InSbV$_{2}$O$_{8}$ (space group P2, monoclinic), lattice parameters set to BiSbV$_{2}$O$_{8}$ values by LAK → calculated bandgap energy 2.24 eV